Calculated properties

- F/H-terminated GaN(10-10) (F on every top Ga, H on every top N) with 1.0 HF nm⁻² adsorbed, 0.99 nm^2 surface supercell: r2SCAN+rVV10 (remark: from a provisional projection) mean H-F ICOHP (added H bonded to 1 F) -9.23 eV, mean H-F bond order ICOBI (added H bonded to 1 F) 0.65